Calculated properties

Task: estimate the SG4 result for Ag2PS3 in No. 44.
Answer: density of states within about 0.2 eV of the Fermi level 0.259 states/eV per atom

Q: What does PBEsol give for ZrCuIn2 in No. 123?
A: The density of states within about 0.2 eV of the Fermi level is 0.367 states/eV per atom, the mean Fermi velocity is 5.862 10⁵ m/s, the shear modulus (Hill average) is 58.74 GPa, the Young's modulus (Hill average) is 148.6 GPa, the elastic constant C11 is 166.7 GPa and the elastic constant C12 is 72.51 GPa.

Q: What does PBEsol give for Hf2V3Co in No. 166 (-2% uniaxial strain along [11-20])?
A: The density of states within about 0.2 eV of the Fermi level is 0.836 states/eV per atom, the energy relative to the unstrained cell is 2.913 meV/atom and the uniaxial stress, positive in tension is -2.937 GPa.

Task: estimate the r2SCAN result for Nb2Ni3 in No. 71.
Answer: density of states within about 0.2 eV of the Fermi level 0.752 states/eV per atom

Q: What does r²SCAN-L give for CoZnSi in No. 11?
A: The density of states within about 0.2 eV of the Fermi level is 0.451 states/eV per atom.

Task: estimate the WC result for HfTi2IrAu2Al3 in No. 38.
Answer: density of states within about 0.2 eV of the Fermi level 0.669 states/eV per atom

Task: estimate the LDA result for Al2RuCu in No. 225.
Answer: density of states within about 0.2 eV of the Fermi level 0.385 states/eV per atom and mean Fermi velocity 7.080 10⁵ m/s

Task: estimate the r2SCAN result for Nb4C3 in No. 139 (on the lattice of W4C3).
Answer: density of states within about 0.2 eV of the Fermi level 0.374 states/eV per atom

Task: estimate the SG4 result for In2Ga2P3Sb in No. 160.
Answer: density of states within about 0.2 eV of the Fermi level 0.031 states/eV per atom

Q: What does r²SCAN+D3(BJ)-ATM give for AgSn3 in No. 166?
A: The density of states within about 0.2 eV of the Fermi level is 0.480 states/eV per atom and the mean Fermi velocity is 10.80 10⁵ m/s.

Q: What does optB86b-vdW give for Mg2HfZn3 in P4/mmm?
A: The density of states within about 0.2 eV of the Fermi level is 0.375 states/eV per atom.

Task: estimate the LDA result for NbVRu in No. 107.
Answer: density of states within about 0.2 eV of the Fermi level 0.890 states/eV per atom and mean Fermi velocity 3.955 10⁵ m/s